Simulation summary

Calculations on Al6RuIrTa4 [P-3m1, #164] with DFT-r2SCAN yield a mass density of 10.69 g/cc, an average nearest-neighbor distance ⟨dNN⟩ of 2.633 Å, an a of 5.125 Å, a lattice parameter c of 8.051 Å, a mean separation ⟨d⟩ between ruthenium and its 6 closest neighbors of 2.505 Å and a mean separation ⟨d⟩ between iridium and its 6 closest neighbors of 2.517 Å.

Calculations on Hg2ZnSe3 [P1, #1] with rev-vdW-DF2 yield a mass density of 7.910 g/cc, an average nearest-neighbor distance ⟨dNN⟩ of 2.520 Å, an a of 4.242 Å, a lattice constant b of 7.269 Å, a lattice parameter c of 10.32 Å and a mean separation ⟨d⟩ between mercury and its 2 closest neighbors of 2.594 Å.

Calculations on Mo13Nb2Ta [P4/mmm, #123] with DFT-r2SCAN yield a mass density of 10.47 g/cc, an average nearest-neighbor distance ⟨dNN⟩ of 2.741 Å, an a of 6.349 Å, a lattice parameter c of 6.348 Å, a mean separation ⟨d⟩ between niobium and its 8 closest neighbors of 2.753 Å and a mean separation ⟨d⟩ between tantalum and its 8 closest neighbors of 2.756 Å.

Calculations on V2CaO5 [Cmcm, #63] with DFT-HSE06 yield a mass density of 3.198 g/cc, an average nearest-neighbor distance ⟨dNN⟩ of 1.812 Å, an a of 3.739 Å, a lattice constant b of 11.09 Å, a lattice parameter c of 11.12 Å and a mean separation ⟨d⟩ between calcium and its 6 closest neighbors of 2.341 Å.

With DFT-r2SCAN, we obtain for Ba2SiTeS3 [Cc, #9] a mass density of 4.089 g/cc, an average nearest-neighbor distance ⟨dNN⟩ of 2.448 Å, an a of 7.563 Å, a lattice constant b of 10.74 Å, a lattice parameter c of 10.53 Å and a conventional unit-cell parameter β of 91.09 °.

Calculations on GaMnCuSeS2 [P1, #1] with DFT-PBEsol (remark: not the ground state) yield a mass density of 4.575 g/cc, an average nearest-neighbor distance ⟨dNN⟩ of 2.300 Å, an a of 6.652 Å, a lattice constant b of 6.653 Å, a lattice parameter c of 6.656 Å and a mean separation ⟨d⟩ between sulfur and its 4 closest neighbors of 2.306 Å.

Calculations on ordered PbGe4Se0.5S1.5Te3 [Cm, #8] with DFT-r2SCAN yield a mass density of 5.986 g/cc, an average nearest-neighbor distance ⟨dNN⟩ of 2.698 Å, an a of 33.81 Å, a lattice constant b of 4.114 Å, a lattice parameter c of 7.783 Å and a conventional unit-cell parameter β of 97.11 °.

Calculations on SrCa3Ir2Au2In8 [Cm] with DFT-r2SCAN yield a mass density of 8.409 g/cc, an average nearest-neighbor distance ⟨dNN⟩ of 2.835 Å, an a of 8.928 Å, a lattice constant b of 15.75 Å, a lattice parameter c of 5.801 Å and a conventional unit-cell parameter β of 112.7 °.